- cubic ZnS, under uniaxial strain of +1% in the [110] direction, other dimensions fixed: PET-MAD-S 1.6 (machine-learned potential) ΔE vs. the undeformed cell 0.819 meV atom⁻¹, axial stress under uniaxial loading (tensile positive) 1.299 GPa